Relaxed structures from a DFT study of the reaction N-H* + SiH2(NEt2)2 → N-SiH2(NEt2)* + HNEt2 (first ligand exchange) on AlN(10-10), with one NH2 on each top Al and one H on each top N

They can include metastable forms, forms that only their symmetry keeps from distorting, and reference structures, such as a clean host or a free molecule. Many lattices were held, and may come from another functional. Learned potentials proposed many of the starting structures, and made any amorphous part.

A slab (48 Al, 4 C, 47 H, 61 N and 1 Si atoms), relaxed in r2SCAN+rVV10 with the first 72 atoms held:
161
Lattice="10.556 0 0 -4.6852 8.7729 0 0 0 32.5" pbc="T T F"
H 1.182 0.505 6
H 3.92 1.971 6
H 6.657 3.428 6
H -1.161 4.895 6
H 1.577 6.352 6
H 4.315 7.818 6
H 2.739 0.37 6.476
H 5.476 1.83 6.475
H 8.215 3.294 6.476
H 0.396 4.754 6.476
H 3.135 6.218 6.476
H 5.872 7.679 6.476
N 1.778 0.233 6.77
N 4.515 1.695 6.77
N 7.253 3.156 6.77
N -0.566 4.62 6.77
N 2.173 6.081 6.771
N 4.91 7.544 6.77
H 8.093 1.277 7.665
H 0.274 2.738 7.665
H 3.012 4.201 7.665
H 5.75 5.662 7.665
H -2.068 7.125 7.665
H 0.67 8.586 7.665
Al 1.391 0.721 8.49
Al 4.128 2.183 8.49
Al 6.866 3.645 8.49
Al -0.952 5.107 8.49
Al 1.786 6.569 8.49
Al 4.524 8.031 8.49
N 8.298 0.921 8.608
N 0.48 2.384 8.607
N 3.218 3.846 8.607
N 5.956 5.308 8.607
N -1.863 6.77 8.607
N 0.875 8.232 8.607
N 3.023 0.95 9.423
N 5.761 2.412 9.423
N -2.057 3.875 9.423
N 0.681 5.337 9.423
N 3.418 6.799 9.423
N -4.4 8.261 9.423
Al 6.633 0.752 9.457
Al 9.371 2.214 9.457
Al 1.553 3.676 9.457
Al 4.29 5.138 9.457
Al 7.028 6.6 9.457
Al -0.79 8.062 9.457
Al 0.003 0.001 11.213
N 6.924 0.212 11.232
Al 2.741 1.463 11.213
N -0.894 1.674 11.232
Al 5.479 2.925 11.213
N 1.844 3.136 11.232
Al -2.339 4.387 11.213
N 4.581 4.598 11.232
Al 0.398 5.849 11.213
N -3.237 6.06 11.232
Al 3.136 7.311 11.213
N -0.499 7.522 11.232
Al 5.278 0.001 12.131
N 1.648 0.214 12.116
Al 8.016 1.463 12.131
N 4.386 1.676 12.116
Al 0.198 2.925 12.131
N 7.124 3.138 12.116
Al 2.936 4.387 12.131
N -0.694 4.6 12.116
Al 5.673 5.849 12.131
N 2.043 6.062 12.116
Al -2.145 7.311 12.131
N 4.781 7.524 12.116
Al 1.369 0.733 13.905
N 8.295 0.944 13.919
Al 4.107 2.194 13.906
N 0.477 2.407 13.919
Al 6.844 3.656 13.905
N 3.214 3.868 13.919
Al -0.974 5.118 13.905
N 5.952 5.331 13.918
Al 1.763 6.581 13.904
N -1.864 6.793 13.92
Al 4.502 8.043 13.904
N 0.871 8.256 13.92
Al 6.649 0.734 14.821
N 3.014 0.942 14.804
Al -1.168 2.193 14.822
N 5.753 2.406 14.804
Al 1.569 3.656 14.82
N 8.49 3.866 14.802
Al 4.307 5.119 14.819
N 0.672 5.33 14.803
Al -3.511 6.581 14.818
N 3.408 6.791 14.8
Al -0.773 8.043 14.823
N -4.407 8.254 14.802
Al 10.542 0.021 16.577
N 6.928 0.221 16.609
Al 2.722 1.481 16.579
N -0.886 1.681 16.611
Al 5.462 2.946 16.58
N 1.851 3.142 16.609
Al 8.199 4.405 16.577
N 4.589 4.606 16.607
Al 0.376 5.87 16.575
N -3.229 6.065 16.604
Al 3.118 7.337 16.571
N -0.49 7.532 16.617
N 1.652 0.186 17.431
N 4.385 1.658 17.427
N 7.128 3.113 17.431
N -0.691 4.574 17.422
N 2.043 6.042 17.419
N 4.782 7.5 17.414
Al 5.296 0.001 17.545
Al 8.038 1.446 17.549
Al 0.219 2.914 17.542
Al 2.956 4.375 17.534
Al 5.692 5.843 17.534
Al -2.128 7.294 17.542
H 1.446 0.539 18.375
H 4.171 2.017 18.369
H 6.926 3.466 18.376
H -0.908 4.929 18.364
H 1.861 6.355 18.378
H 4.575 7.876 18.352
N 8.443 0.915 19.248
N -1.743 6.753 19.249
N 0.599 2.43 19.263
N 3.337 3.92 19.257
N 6.062 5.37 19.26
N 1.003 8.401 19.298
H 2.005 8.256 19.429
H -0.778 6.889 19.537
H 9.392 1.095 19.564
H 1.563 2.52 19.57
H 4.286 4.102 19.573
H 7.029 5.477 19.557
H 7.816 1.044 20.034
H 0.004 2.697 20.037
H 2.71 4.113 20.027
H 5.474 5.696 20.018
H -2.319 7.039 20.031
H 3.736 0.865 20.434
H 5.847 2.72 20.404
Si 4.989 0.131 20.781
C 6.093 2.558 21.461
H 7.131 2.906 21.571
N 6.004 1.13 21.748
H -0.024 7.753 21.671
H 5.277 4.47 22.079
H 3.755 8.604 22.091
H 4.125 3.121 22.154
C 5.166 3.409 22.323
H 8.626 1.521 22.575
C 8.17 0.567 22.854
C 6.652 0.685 22.974
H 1.549 8.484 23.248
H 5.386 3.29 23.387
H 8.61 0.256 23.807
H 6.404 1.367 23.801

A slab (48 Al, 4 C, 47 H, 61 N and 1 Si atoms), relaxed in r2SCAN+rVV10 with the first 72 atoms held:
161
Lattice="10.556 0 0 -4.6852 8.7729 0 0 0 32.5" pbc="T T F"
H 1.182 0.505 6
H 3.92 1.971 6
H 6.657 3.428 6
H -1.161 4.895 6
H 1.577 6.352 6
H 4.315 7.818 6
H 2.739 0.37 6.476
H 5.476 1.83 6.475
H 8.215 3.294 6.476
H 0.396 4.754 6.476
H 3.135 6.218 6.476
H 5.872 7.679 6.476
N 1.778 0.233 6.77
N 4.515 1.695 6.77
N 7.253 3.156 6.77
N -0.566 4.62 6.77
N 2.173 6.081 6.771
N 4.91 7.544 6.77
H 8.093 1.277 7.665
H 0.274 2.738 7.665
H 3.012 4.201 7.665
H 5.75 5.662 7.665
H -2.068 7.125 7.665
H 0.67 8.586 7.665
Al 1.391 0.721 8.49
Al 4.128 2.183 8.49
Al 6.866 3.645 8.49
Al -0.952 5.107 8.49
Al 1.786 6.569 8.49
Al 4.524 8.031 8.49
N 8.298 0.921 8.608
N 0.48 2.384 8.607
N 3.218 3.846 8.607
N 5.956 5.308 8.607
N -1.863 6.77 8.607
N 0.875 8.232 8.607
N 3.023 0.95 9.423
N 5.761 2.412 9.423
N -2.057 3.875 9.423
N 0.681 5.337 9.423
N 3.418 6.799 9.423
N -4.4 8.261 9.423
Al 6.633 0.752 9.457
Al 9.371 2.214 9.457
Al 1.553 3.676 9.457
Al 4.29 5.138 9.457
Al 7.028 6.6 9.457
Al -0.79 8.062 9.457
Al 0.003 0.001 11.213
N 6.924 0.212 11.232
Al 2.741 1.463 11.213
N -0.894 1.674 11.232
Al 5.479 2.925 11.213
N 1.844 3.136 11.232
Al -2.339 4.387 11.213
N 4.581 4.598 11.232
Al 0.398 5.849 11.213
N -3.237 6.06 11.232
Al 3.136 7.311 11.213
N -0.499 7.522 11.232
Al 5.278 0.001 12.131
N 1.648 0.214 12.116
Al 8.016 1.463 12.131
N 4.386 1.676 12.116
Al 0.198 2.925 12.131
N 7.124 3.138 12.116
Al 2.936 4.387 12.131
N -0.694 4.6 12.116
Al 5.673 5.849 12.131
N 2.043 6.062 12.116
Al -2.145 7.311 12.131
N 4.781 7.524 12.116
Al 1.37 0.731 13.904
N 8.293 0.944 13.921
Al 4.108 2.193 13.904
N 0.478 2.407 13.917
Al 6.846 3.655 13.904
N 3.215 3.869 13.918
Al -0.973 5.12 13.905
N 5.953 5.33 13.917
Al 1.764 6.581 13.905
N -1.864 6.794 13.921
Al 4.502 8.044 13.904
N 0.872 8.255 13.922
Al 6.649 0.73 14.827
N 3.017 0.941 14.8
Al -1.167 2.196 14.818
N 5.754 2.403 14.801
Al 1.569 3.657 14.817
N -2.064 3.868 14.802
Al 4.307 5.12 14.816
N 0.671 5.331 14.807
Al -3.512 6.58 14.818
N 3.409 6.793 14.802
Al -0.77 8.042 14.827
N -4.408 8.253 14.799
Al 10.541 0.023 16.572
N 6.93 0.215 16.625
Al 2.726 1.483 16.572
N -0.884 1.684 16.602
Al 5.462 2.946 16.572
N 1.851 3.142 16.602
Al 8.199 4.408 16.577
N 4.591 4.605 16.6
Al 0.375 5.868 16.583
N -3.232 6.066 16.606
Al 3.125 7.333 16.577
N -0.487 7.531 16.626
N 1.651 0.195 17.412
N 4.392 1.653 17.422
N 7.124 3.117 17.417
N -0.693 4.574 17.433
N 2.048 6.035 17.416
N 4.787 7.501 17.424
Al 8.043 1.46 17.54
Al 0.22 2.91 17.541
Al 2.961 4.365 17.525
Al 5.691 5.837 17.54
Al -2.136 7.304 17.537
Al 0.621 8.766 17.564
H 1.442 0.555 18.355
H 4.177 2.035 18.355
H 6.92 3.453 18.368
H -0.913 4.934 18.373
H 1.934 6.333 18.389
H 4.575 7.867 18.364
N 8.462 1.022 19.246
N 0.648 2.41 19.246
N 3.35 3.87 19.243
N 6.037 5.333 19.264
N -1.836 6.805 19.269
N 0.798 8.457 19.376
H 1.61 2.571 19.531
H 4.313 4.044 19.524
H 9.42 1.117 19.562
H 7.001 5.408 19.573
H -0.94 7.077 19.662
H 4.69 0.149 19.823
H 7.845 1.175 20.029
H 0.052 2.636 20.032
H 2.76 4.149 20.017
H 5.448 5.656 20.023
H -2.539 7.031 19.964
H 2.838 6.991 19.969
H 0.605 5.319 20.274
Si 1.761 7.791 20.625
C 0.601 5.396 21.371
H 7.025 0.043 21.534
H -0.917 3.863 21.54
H -1.555 5.513 21.536
H 1.398 4.716 21.73
N 0.908 6.773 21.735
C -0.736 4.884 21.891
H -0.755 4.861 22.983
C 0.939 7.044 23.172
H -0.412 8.729 23.19
H 1.816 7.657 23.412
H -1.211 7.18 23.469
H 1.078 6.096 23.709
C -0.308 7.757 23.681
H -0.25 7.927 24.761
